First-principles data

Crystal  Symmetry  Case  Method  Remark  Result
PdAu5In2  Pbam  -  r2SCAN  -  unit-cell edge length a 5.863 Å; unit-cell parameter b 11.79 Å; cell length c 4.150 Å
Mg2Zn4Se3Te3  Cm  I atom occupying a Te lattice site (next to 4 Zn), 1 out of 9  r2SCAN  -  unit-cell edge length a 15.73 Å; unit-cell parameter b 4.289 Å; cell length c 10.14 Å; avg. dopant–NN distance (4 neighbors) 2.948 Å; atomic volume change ΔΩ/Ω_0 1.741 %
FrCsMn2Br6  P-6m2  -  Hartree-Fock  not the ground state; doubtful: it includes the strain energy of another functional's geometry  alloy formation enthalpy from the P63/mmc parent compounds FrMnBr3 and CsMnBr3 2.204 meV per atom
Hf2Ti6C5  Cm  neutral Ti monovacancy (site 3 of 4), cell size N_atoms = 26  HISS  -  DOS near E_F (about ±0.4 eV) 0.363 states/eV per atom
Ti3Mn2  P4/mmm  Cd substituting for Mn (site 1 of 2), 1 in 16  PBEsol  -  DOS near E_F (about ±0.4 eV) 1.184 states/eV per atom; near-E_F spin polarization -14.46 %; total spin moment m_s of the cell 3.591 Bohr magnetons; largest local magnetic moment (spin contribution) 0.666 Bohr magnetons
Ta4AuC3  P63/mmc  In substituting for Au, 16.7% In  HSE06  -  DOS near E_F (about ±0.4 eV) 0.303 states/eV per atom
Ca2Ni2Ge  C2/c  (100) surface plane, 8.9 Å slab  MVS  doubtful  DOS near E_F (about ±0.2 eV) 0.529 states/eV per atom
WMo3N2  P-4m2  neutral Mo monovacancy (site 2 of 3), cell size N_atoms = 24  rVV10  -  DOS near E_F (about ±0.4 eV) 0.544 states/eV per atom
TaSi2  P3_212  Sn atom occupying a Ta lattice site, 1 out of 9  PBEsol  -  ΔE_sub 5.1 eV
AgSeO3  P2_1/m  -  r2SCAN+D3(BJ)  -  cell volume per atom 14 Å³/atom
La2AlGa  Cmcm  -  r2SCAN  -  crystal density 6.020 g/cc; average nearest-neighbor distance 2.975 Å; unit-cell edge length a 9.309 Å; unit-cell parameter b 7.756 Å; cell length c 5.724 Å; average distance from Al to its 2 nearest neighbors 2.758 Å
Hf2ZrTiS8  P3m1  neutral Hf monovacancy (site 1 of 2), 36-site supercell, all Δμ = 0 relative to the elemental phases  SevenNet-l3i5+D3(BJ) (machine-learned potential)  -  energy of formation 7.4 eV
YCuMoWO8  P1  -  vdW-DF  -  cell volume per atom 13 Å³/atom
Ge2N2O  Cmc2_1  Pb atom occupying a Ge lattice site, 1 out of 12  MGGAC  -  calculated max. energy gap near E_F 2.955 eV; calculated energy gap between occupied and unoccupied states 2.955 eV
CaScHf2N4  Imma  (110) surface plane, 11.4 Å slab  LDA  -  DOS near E_F (about ±0.2 eV) 0.122 states/eV per atom
Rb2MgCdF6  P4/mmm  Cl substituting for F (next to 2 Cd), 1 in 18  HSE06  -  ΔE_sub 2.5 eV